Simulation summary

* α-AlF₃(112̄0) surface, reaction AlH2* + F* + H2(g) → AlH3* + HF(g) at a top Al atom (originally bonded to 5 F), 1.39 nm² surface cell: RPBE//r²SCAN+rVV10 (remark: not checked against measurements; a state may be metastable) ΔE_rxn for the ligand-uptake step 1.85 eV
* a-HfO₂ with 6.7 F/nm², reaction Hf* + PMe3(g) → Hf(PMe3)* at a top Hf atom (originally bonded to 5 F and 1 O), 1.19 nm² surface cell: RPBE//r²SCAN+rVV10 (remark: not checked against measurements; a state may be metastable; one patch of a glass that a learned potential made; the surface is metastable, as it has a lower form) ΔE_rxn for the ligand-uptake step -0.04 eV